Calculated properties

PBEsol run on TiFe2Ni4Zn2Al3 (P-3m1) finished: crystallographic density Dx = 7.16 g/cm³, E_hull (compound itself excluded from the hull) = 26 meV per atom, Fermi-level density of states = 0.74 per eV per atom
r2SCAN run on Hf2Ag3B3 (Imm2, orthorhombic) finished: crystallographic density Dx = 10.84 g/cm³, E_hull (compound itself excluded from the hull) = 311 meV per atom, E_coh = 5.29 eV atom⁻¹, Fermi-level density of states = 0.43 per eV per atom
r2SCAN run on Y4ZrSi (P4mm) finished: crystallographic density Dx = 4.72 g/cm³, E_hull (compound itself excluded from the hull) = 201 meV per atom, E_coh = 4.65 eV atom⁻¹, Fermi-level density of states = 0.65 per eV per atom
r2SCAN run on Co15P49 (R-3, rhombohedral) finished: crystallographic density Dx = 4.34 g/cm³, E_hull (compound itself excluded from the hull) = 26 meV per atom, E_coh = 4.15 eV atom⁻¹, Fermi-level density of states = 0.19 per eV per atom
PBEsol run on BaCuTiTe3 (Cmcm, orthorhombic) finished: crystallographic density Dx = 6.52 g/cm³, E_hull (compound itself excluded from the hull) = 90 meV per atom, Fermi-level density of states = 0.71 per eV per atom
r2SCAN run on PdHf2O5 (P212121) finished: crystallographic density Dx = 7.94 g/cm³, E_hull (compound itself excluded from the hull) = 151 meV per atom, E_coh = 6.73 eV atom⁻¹
r2SCAN+rVV10 run on In2Ge3Sb2 (Pc) finished: crystallographic density Dx = 5.59 g/cm³, E_hull (compound itself excluded from the hull) = 78 meV per atom, E_coh = 3.33 eV atom⁻¹
r2SCAN+rVV10 run on NiIrTaTe2 (Pnma) finished: crystallographic density Dx = 11.10 g/cm³, E_hull (compound itself excluded from the hull) = 95 meV per atom, E_coh = 5.57 eV atom⁻¹, Fermi-level density of states = 0.47 per eV per atom
r2SCAN run on Cu5InO4 (P2/c, monoclinic) finished: crystallographic density Dx = 6.51 g/cm³, E_hull (compound itself excluded from the hull) = 63 meV per atom, E_coh = 4.11 eV atom⁻¹
r2SCAN run on Fe5Pd (P4/mmm, tetragonal) finished: crystallographic density Dx = 8.57 g/cm³, E_hull (compound itself excluded from the hull) = 6 meV per atom, E_coh = 4.61 eV atom⁻¹, Fermi-level density of states = 0.58 per eV per atom
r2SCAN run on LiMoCo2B8 (Amm2) finished: crystallographic density Dx = 5.32 g/cm³, E_hull (compound itself excluded from the hull) = 123 meV per atom, E_coh = 5.70 eV atom⁻¹, Fermi-level density of states = 0.33 per eV per atom
r2SCAN+rVV10 run on Ga(HF2)F2 (P2_1/c, monoclinic) finished: crystallographic density Dx = 3.87 g/cm³, E_hull (compound itself excluded from the hull) = 18 meV per atom, E_coh = 3.99 eV atom⁻¹
r2SCAN run on cubic CrN finished: crystallographic density Dx = 6.17 g/cm³, E_hull (compound itself excluded from the hull) = -315 meV per atom, E_coh = 5.00 eV atom⁻¹ [measured: density = 6.18 g/cm³ (X-ray), cohesive energy = 5.15 eV per atom (rock-salt)]
r2SCAN+U run on NaCrTiO4 (Pnma, orthorhombic) finished: crystallographic density Dx = 4.32 g/cm³, E_hull (compound itself excluded from the hull) = -4 meV per atom
r2SCAN run on AlNb3O6 (P-62m, hexagonal) finished: crystallographic density Dx = 5.92 g/cm³, E_hull (compound itself excluded from the hull) = 146 meV per atom, E_coh = 6.61 eV atom⁻¹
r2SCAN+U run on NaFeCr2O8 (C2/m, monoclinic) finished: crystallographic density Dx = 3.22 g/cm³, E_hull (compound itself excluded from the hull) = -24 meV per atom
r2SCAN run on Ba2CoO4 (P2_1/c, monoclinic) finished: crystallographic density Dx = 5.57 g/cm³, E_hull (compound itself excluded from the hull) = -12 meV per atom, E_coh = 5.17 eV atom⁻¹
r2SCAN run on LiCuVO4 (Imma) finished: crystallographic density Dx = 4.34 g/cm³, E_hull (compound itself excluded from the hull) = 5 meV per atom, E_coh = 5.10 eV atom⁻¹
r2SCAN run on Cd4Nb2O9 (P3c1, trigonal) finished: crystallographic density Dx = 6.76 g/cm³, E_coh = 4.89 eV atom⁻¹
r2SCAN+U run on ZnInMoO4 (Imma) finished: crystallographic density Dx = 6.52 g/cm³, E_hull (compound itself excluded from the hull) = 61 meV per atom
r2SCAN run on Ba9TiTa8O27 (P4/mmm, tetragonal) finished: crystallographic density Dx = 8.56 g/cm³, E_hull (compound itself excluded from the hull) = 28 meV per atom, E_coh = 6.82 eV atom⁻¹, Fermi-level density of states = 0.23 per eV per atom
r2SCAN+rVV10 run on Mg3NiSb (R3m, rhombohedral) finished: crystallographic density Dx = 3.95 g/cm³, E_hull (compound itself excluded from the hull) = 58 meV per atom, E_coh = 2.87 eV atom⁻¹, Fermi-level density of states = 0.31 per eV per atom
r2SCAN run on LiLaHf2N4 (Immm), no spin finished: crystallographic density Dx = 9.24 g/cm³, E_coh = 6.26 eV atom⁻¹, Fermi-level density of states = 0.104 per eV per atom
r2SCAN+U run on CaMn8O16 (Pc, monoclinic) finished: crystallographic density Dx = 4.51 g/cm³, E_hull (compound itself excluded from the hull) = 11 meV per atom